Calculated properties

Compound & Symmetry & Method & Remark & Elastic constant C44 [GPa] & Poisson's ratio (Hill) & Aggregate compressional wave velocity VP [km s⁻¹] & Polycrystalline shear wave velocity [km s⁻¹] & Debye temperature from elastic constants [K] \\
\hline
MgHfNiZn & F-43m, no. 216 & HSE & - & 70.67 & 0.291 & 4.606 & 2.500 & 329.9 \\
BiFeB2O6 & R-3 & PET-OMat-S (machine-learned potential) & not the ground state & 57.24 & 0.310 & 6.281 & 3.298 & 491.6 \\
CaCuSi3 & I4mm, no. 107 & PET-MAD-S 1.6 (machine-learned potential) & - & 53.97 & 0.309 & 6.076 & 3.192 & 415.1 \\
Pt4NbW3 & I4/mmm, no. 139 & PET-MAD-S 1.6 (machine-learned potential) & - & 145.2 & 0.286 & 4.821 & 2.640 & 351.6 \\